Crystal	Case	Functional	Remark	Theoretical intrinsic coercivity from the steepest slope of the polarization-reversal path, forward [MV/cm]	Intrinsic switching field from the maximum slope of the energy path, backward [MV/cm]
Hf₀.₅Zr₀.₅O₂:Sc (Pca2₁, 6.25% cation-site substitution, 1.56% of O sites vacant for charge balance)	(001) film at +1% biaxial strain, one quasi-random Hf15Zr15Sc2O63 cell, uniform polarization reversal with oxygen crossing the cation planes, through Pbcm	DFT (r2SCAN)	the same calculation in r2SCAN+rVV10 missed its lab check; real films switch at far lower fields	17.5	17.2
polar orthorhombic (Pca21) HfO2 with uncompensated vacancies on 1.56% of the O sites	stress-free, Hf32O63 cell, uniform polarization reversal with the polar and spacer layers swapping roles	r2SCAN+rVV10	this method missed its lab check; another path to the same state is lower; real films switch at far lower fields	18.2	17.6
polar orthorhombic (Pca21) ZrO2 with Mg on 6.25% of the cation sites and compensating vacancies on 3.12% of the O sites	stress-free, one quasi-random Zr30Mg2O62 cell, uniform polarization reversal through the tetragonal structure	DFT (PBEsol)	the same calculation in r2SCAN+rVV10 missed its lab check; real films switch at far lower fields	5.4	4.7
HfO₂:Mg (Pca2₁, 6.25% cation-site substitution, 3.12% of O sites vacant for charge balance)	stress-free, one quasi-random Hf30Mg2O62 cell, uniform polarization reversal with oxygen crossing the cation planes, through Pbcm	DFT (r2SCAN)	the same calculation in r2SCAN+rVV10 missed its lab check; real films switch at far lower fields	22.7	17.5
HfO₂:Mg (Pca2₁, 3.12% cation-site substitution, 1.56% of O sites vacant for charge balance)	(001) film at -3% biaxial strain, one quasi-random Hf31MgO63 cell, uniform polarization reversal through the tetragonal structure	DFT (PBEsol)	the same calculation in r2SCAN+rVV10 missed its lab check; real films switch at far lower fields	16.7	14.9
wurtzite-structure Al₀.₆₇Sc₀.₃₃N with 16.7% of its cation sites occupied by Ga	(0001) film at -1% biaxial strain, one quasi-random Al24Sc16Ga8N48 cell, uniform polarization reversal through the layered hexagonal structure	DFT (r2SCAN)	the same calculation in r2SCAN+rVV10 missed its lab check; real films switch at far lower fields	27.8	27.9
wurtzite-structure GaN with 8.33% of its cation sites occupied by B	(0001) film at 0% biaxial strain, one quasi-random Ga44B4N48 cell, uniform polarization reversal through the layered hexagonal structure	DFT (r2SCAN)	the same calculation in r2SCAN+rVV10 missed its lab check; real films switch at far lower fields	37.6	38.3
wurtzite AlN with Lu on 8.33% of the cation sites	(0001) film at +3% biaxial strain, one quasi-random Al44Lu4N48 cell, uniform polarization reversal through the layered hexagonal structure	DFT (PBEsol)	the same calculation in r2SCAN+rVV10 missed its lab check; real films switch at far lower fields	18.8	18.7
Pca2₁ ZrO₂ with 3.12% La on cation sites and 1.56% F on anion sites	stress-free, one quasi-random Zr31LaO63F cell, uniform polarization reversal through the tetragonal structure	DFT (r2SCAN)	the same calculation in r2SCAN+rVV10 missed its lab check; real films switch at far lower fields	9.4	9.4
polar orthorhombic (Pca2_1) ZrO₂, Y on 6.25% of cation sites, Si on 3.12% of cation sites, compensating O vacancies on 1.56% of O sites	stress-free, one quasi-random Zr29Y2SiO63 cell, uniform polarization reversal with oxygen crossing the cation planes, through Pbcm	DFT (PBEsol)	the same calculation in r2SCAN+rVV10 missed its lab check; real films switch at far lower fields	17.8	18.7
polar o-phase HfO₂ with Zr replacing 25% of the cations plane by plane, in adjacent cation planes normal to its a axis	stress-free, Hf24Zr8O64 cell, uniform polarization reversal with the polar and spacer layers swapping roles	DFT (LDA)	the same calculation in r2SCAN+rVV10 missed its lab check; another path to the same state is lower; real films switch at far lower fields	22.6	22.6
Pca2₁ ZrO₂ with 6.25% Ti on the cation sites	(111) film at +2% biaxial strain, one quasi-random Zr30Ti2O64 cell, uniform polarization reversal with the polar and spacer layers swapping roles	DFT (LDA)	the same calculation in r2SCAN+rVV10 missed its lab check; real films switch at far lower fields	6.9	6.9
ZrO₂:Mg (Pca2₁, 3.12% cation-site substitution, 1.56% of O sites vacant for charge balance)	(111) film at -2% biaxial strain, one quasi-random Zr31MgO63 cell, uniform polarization reversal through the tetragonal structure	DFT (PBEsol)	the same calculation in r2SCAN+rVV10 missed its lab check; probably an upper bound; real films switch at far lower fields	7.2	5.4
Hf₀.₅Zr₀.₅O₂ in the polar orthorhombic Pca2_1 phase	stress-free, one quasi-random Hf16Zr16O64 cell, uniform polarization reversal with oxygen crossing the cation planes, through Pbcm	DFT (r2SCAN)	the same calculation in r2SCAN+rVV10 missed its lab check; real films switch at far lower fields	16.5	16.4
Pca2₁ Hf₀.₅Zr₀.₅O₂ with 6.25% Sc on cation sites and 3.12% F on anion sites	stress-free, one quasi-random Hf15Zr15Sc2O62F2 cell, uniform polarization reversal with the polar and spacer layers swapping roles	DFT (r2SCAN)	the same calculation in r2SCAN+rVV10 missed its lab check; another path to the same state is lower; real films switch at far lower fields	14.9	10.2
Pca2₁ Hf₀.₅Zr₀.₅O₂ with 6.25% Ti on the cation sites	(001) film at 0% biaxial strain, one quasi-random Hf15Zr15Ti2O64 cell, uniform polarization reversal with oxygen crossing the cation planes, through Pbcm	DFT (LDA)	the same calculation in r2SCAN+rVV10 missed its lab check; real films switch at far lower fields	15.9	16.1
polar orthorhombic (Pca21) ZrO2 with Y on 6.25% of the cation sites and compensating vacancies on 1.56% of the O sites	(111) film at +1% biaxial strain, one quasi-random Zr30Y2O63 cell, uniform polarization reversal with oxygen crossing the cation planes, through Pbcm	r2SCAN+rVV10	this method missed its lab check; real films switch at far lower fields	16.4	15.0
Pca2₁ Hf₀.₅Zr₀.₅O₂ with 3.12% Ti on the cation sites	stress-free, one quasi-random Zr16Hf15TiO64 cell, uniform polarization reversal with oxygen crossing the cation planes, through Pbcm	DFT (LDA)	the same calculation in r2SCAN+rVV10 missed its lab check; real films switch at far lower fields	15.7	15.7
polar orthorhombic (Pca21) HfO2 with Sc on 12.5% of the cation sites and F on 6.25% of the anion sites	stress-free, one quasi-random Hf28Sc4O60F4 cell, uniform polarization reversal with the polar and spacer layers swapping roles	r2SCAN+rVV10	this method missed its lab check; another path to the same state is lower; real films switch at far lower fields	19.0	11.5
wurtzite-structure ZnO with 16.7% of its cation sites occupied by Mg	(0001) film at -2% biaxial strain, one quasi-random Zn40Mg8O48 cell, uniform polarization reversal through the layered hexagonal structure	DFT (LDA)	the same calculation in r2SCAN+rVV10 missed its lab check; real films switch at far lower fields	42.4	42.4
Pca2₁ ZrO₂ with 3.12% Ce on the cation sites	stress-free, one quasi-random Zr31CeO64 cell, uniform polarization reversal through the tetragonal structure	r2SCAN+rVV10	this method missed its lab check; real films switch at far lower fields	9.8	9.8
Pca2₁ Hf₀.₅Zr₀.₅O₂ with 6.25% Ge on the cation sites	(001) film at -3% biaxial strain, one quasi-random Hf15Zr15Ge2O64 cell, uniform polarization reversal with the polar and spacer layers swapping roles	DFT (PBEsol)	the same calculation in r2SCAN+rVV10 missed its lab check; real films switch at far lower fields	12.7	12.5
ZrO₂:Mn (Pca2₁, 3.12% cation-site substitution, 1.56% of O sites vacant for charge balance)	stress-free, one quasi-random Zr31MnO63 cell, uniform polarization reversal through the tetragonal structure	DFT (PBEsol)	the same calculation in r2SCAN+rVV10 missed its lab check; real films switch at far lower fields	8.8	7.1
polar orthorhombic (Pca21) HfO2 with La on 3.12% of the cation sites, Sc on 3.12% of the cation sites and compensating vacancies on 1.56% of the O sites	stress-free, one quasi-random Hf30LaScO63 cell, uniform polarization reversal through the tetragonal structure	DFT (r2SCAN)	the same calculation in r2SCAN+rVV10 missed its lab check; the tetragonal structure is distorted; real films switch at far lower fields	17.9	13.7